BLYP predicts that monoclinic As2 Nb3 P2 Ta1 [Cm, No. 8] has a density of states within about 0.4 eV of the Fermi level of 0.279 states/eV per atom.

r2SCAN predicts that orthorhombic Ca2 Mg1 S2 Te1 [Immm, No. 71] has a volume of 24 Å³ per atom.

PBEsol+D3 gives a 2D sheet of monoclinic S3 Se1 Sn2 [Cm, No. 8] (1-layer) a calculated band gap of 1.1 eV.

HSE06+D3 predicts that a 2D sheet of monoclinic S4 Te1 Zr1 [C2/m, No. 12] (1-layer) has a calculated band gap of 1.8 eV.

PBEsol predicts that a (110)-oriented surface of cubic Ag1 Sc1 Y1 Zn1 [F-43m, No. 216] (thickness t = 7.3 Å) has a work function of 3.6 eV.

r2SCAN gives orthorhombic Ir2 Mo1 [Cmcm, No. 63] a density of states within about 0.2 eV of the Fermi level of 0.626 states/eV per atom.

HSE06 gives Pd substituting for Zn (site 3 of 3) in 6H-ZnS [P63mc] (1 in 18) (remark: doubtful: the moment doesn't fit the electron count, so bands are partly filled on this k-mesh) a calculated widest gap near the Fermi level of 1.475 eV, a calculated gap between filled and empty levels of 0.000 eV, a net spin moment of the cell of 1 μB and a largest spin moment on one atom of 0.580 μB. When undoped ZnS (6H, P63mc) is measured, the band gap is 3.84 eV.

PBEsol predicts that tetragonal Cu1 In6 Ni1 Pd4 [I4/mmm, No. 139] has a volume of 17 Å³ per atom.

LDA gives a (100)-oriented surface of orthorhombic Ge1 Ni1 Ta1 [Pnma, No. 62] (thickness t = 6.2 Å) a work function of 4.8 eV.

HSE06 predicts that a (100)-oriented surface of orthorhombic Ge1 Ni5 [Cmmm, No. 65] (thickness t = 5.3 Å) (remark: doubtful: the cells may be in different spin or electronic states, so their differences needn't come from the stated change) has a density of states within about 0.2 eV of the Fermi level of 0.236 states/eV per atom, a spin polarisation near the Fermi level of 13.40 % and a largest spin moment on one atom of 0.992 μB.

r2SCAN+D3(BJ) gives an Ag substitutional on In (3-fold site) in rhombohedral In3 Se4 [R-3m, No. 166] (1/12 substitution) a lattice constant a of 3.998 Å, a lattice constant c of 37.98 Å, a mean distance from the doped site to its 3 nearest neighbours of 2.675 Å and a change in volume per atom of -0.670 %.

HSE06 gives a (11-20)-oriented surface of trigonal Ba1 Ga1 Ge1 H1 [P3m1, No. 156] (thickness t = 4.3 Å) a surface energy of 0.7 J/m².

PBEsol predicts that a neutral Mo vacancy in NbMoN2 [Pmma] (32-atom cell) has a density of states within about 0.4 eV of the Fermi level of 0.374 states/eV per atom.

MACE-MPA-0 (machine-learned potential) gives monoclinic Cd1 Pb4 Te5 [C2/m, No. 12] (remark: without LO-TO splitting) a top optical phonon of 133 cm⁻¹.

HSE06 predicts that a neutral Pd-on-Ta antisite in TaPd9Zn2 [P4/mmm] (48-atom cell) has a density of states within about 0.4 eV of the Fermi level of 0.594 states/eV per atom.

r2SCAN gives the (11-20) surface of Pd4Cu3Al2 [P-3m1] (8.4 Å film) (remark: doubtful) a density of states within about 0.2 eV of the Fermi level of 0.343 states/eV per atom.

LDA predicts that a (100)-oriented surface of tetragonal Cu8 Se1 [I4/mmm, No. 139] (thickness t = 7.8 Å) (remark: doubtful: the cells may differ in a second way, such as a distortion that only some of them made, so their differences needn't come from the stated change) has a work function of 5.0 eV.

r2SCAN predicts that a (10-10)-oriented surface of hexagonal Al1 B6 Hf2 [P6/mmm, No. 191] (thickness t = 18.5 Å) has a surface energy of 3.4 J/m².

HSEsol gives triclinic Cd2 Mg1 O4 Zn1 [P1, No. 1] a calculated band gap of 1.9 eV.

r2SCAN+rVV10 gives monoclinic Ba2 Hf2 O8 Zr1 [C2/m, No. 12] (remark: doubtful: it includes the strain energy of another functional's geometry) an energy of formation of -3.7 eV per atom.

vdW-DF2 gives cubic double perovskite Ba2YMoO6 a density of states within about 0.4 eV of the Fermi level of 0.404 states/eV per atom.

r2SCAN predicts that a (110)-oriented surface of tetragonal Au1 Fe1 Pt2 [P4/mmm, No. 123] (thickness t = 5.9 Å) has a density of states within about 0.2 eV of the Fermi level of 0.662 states/eV per atom, a spin polarisation near the Fermi level of -54.96 % and a largest spin moment on one atom of 3.458 μB.

HSE06 gives Zn substituting for Al (site 3 of 3) in Ga4Al3P4As3 [R3m] (1 in 9) a calculated widest gap near the Fermi level of 1.676 eV and a calculated gap between filled and empty levels of 0.000 eV.

HSE12 predicts that SiGeC2 [Pmn21] has a mean electron mass of 0.35 electron masses.

PBEsol predicts that a (10-10)-oriented surface of hexagonal N1 V2 Zn1 [P6_3/mmc, No. 194] (thickness t = 9.9 Å) has a surface energy of 2.7 J/m².

HSE06 predicts that a Re substitutional on Zn in ilmenite-type ZnTiO3 (1/8 substitution) (remark: doubtful: the cell's symmetry or starting geometry may have kept it from a lower structure) has a calculated gap between filled and empty levels of 0.000 eV.

HSE06+D3(BJ) predicts that Mg substituting for Bi (6-fold site) in Bi2Se2ClI [P3m1] (1 in 8) has a calculated widest gap near the Fermi level of 2.048 eV and a calculated gap between filled and empty levels of 0.000 eV.

HISS gives a (001)-oriented surface of cubic Mg1 S8 V4 [F-43m, No. 216] (thickness t = 4.9 Å) (remark: doubtful: it includes the strain energy of another functional's geometry) a surface energy of 0.2 J/m².

PBEsol gives a Sc substitutional on La in anti-ThCr2Si2-type La2BiO2 (1/10 substitution) a substitution energy of 0.5 eV.

HSE06 predicts that a Cd substitutional on Pd in orthorhombic Pd1 Si1 Zr1 [Pnma, No. 62] (1/8 substitution) has a substitution energy of 2.6 eV.

WC predicts that a (11-20)-cut slab of Co3 Cu1 (parent-cubic {110} orientation, thickness of about 7 Å, with replacement of the outermost copper by platinum) has a net moment of 1.3 μB per atom.

MS-PBEl gives a neutral Sr-on-In antisite defect in tetragonal Bi2 In1 Sr1 [P4/mmm, No. 123] (vs. pure elements, 32 atoms/cell) (remark: doubtful: it includes the strain energy of another functional's geometry) a defect formation energy of -0.9 eV.